DFT results

Ga2O3 with an amorphous structure, O atom (neighbours Ga at 1.84 Å (which has 3 O), Ga at 1.88 Å (5 O), Ga at 1.98 Å (3 O); 2.39 Å from the defect) at an O vacancy with one H 3.4 Å away (charge 0; as H on metal; the missing O was bonded to 3 Ga; the metals nearest to the vacant site are Ga at 2.2 Å, Ga at 2.4 Å, Ga at 2.6 Å, Ga at 3.1 Å and Ga at 3.3 Å) / HSE06 on r2SCAN geometries (remark: not checked against measurements; a learned potential made the glass; this form is never the stable one in HSE06) / oxygen-17 isotropic hyperfine coupling (HFC): -87.0 MHz / ¹⁷O hyperfine tensor eigenvalue closest to zero: -76.0 MHz / ¹⁷O hyperfine principal value (intermediate in magnitude): -77.0 MHz / ¹⁷O HFC tensor principal value of greatest magnitude: -107 MHz
amorphous In-Ga-Zn oxide (In:Ga:Zn = 2:3:1), O atom (neighbours Ga at 1.89 Å (which has 4 O), Ga at 2.03 Å (5 O), Zn at 2.10 Å (4 O), In at 2.41 Å (4 O); 2.1 Å from the defect) at an O vacancy (charge +1; the missing O was bonded to 1 In and 2 Ga; nearest metals In at 1.4 Å, Ga at 2.0 Å, Ga at 2.4 Å, In at 3.3 Å and Zn at 3.5 Å) / r2SCAN meta-GGA (remark: not checked against measurements; a learned potential made the glass; this form is never the stable one in HSE06) / oxygen-17 isotropic hyperfine coupling (HFC): -54.8 MHz / ¹⁷O hyperfine tensor eigenvalue closest to zero: -37.4 MHz / ¹⁷O hyperfine principal value (intermediate in magnitude): -37.8 MHz / ¹⁷O HFC tensor principal value of greatest magnitude: -89.3 MHz